Computed values

When silicon carbide (space group #186) (4H, uniaxial tensile stress along [0001]) is calculated with r2SCAN, the length of the most stretched Si–C bond at 12.5% tensile strain is 2.152 Å, the length of the most stretched Si–C bond at 15% tensile strain is 2.237 Å, the length of the most stretched Si–C bond at 16.2% tensile strain is 2.282 Å and the length of the most stretched Si–C bond at 17.5% tensile strain is 2.331 Å.